RbCuSe (F-43m) by DFT (r2SCAN) => average volume per atom 29.1 Å³ per atom
tetragonal Ti2CO2 (I-4m2), external pressure of 12 GPa by DFT (PBEsol) => a 3.221 Å, unit-cell edge length c 10.60 Å, mass per unit volume 4.221 g/cm³, avg. NN distance rNN 1.858 Å, shortest center-to-vertex distance in the C coordination polyhedron 2.001 Å, longest center-to-vertex distance in the C coordination polyhedron 2.001 Å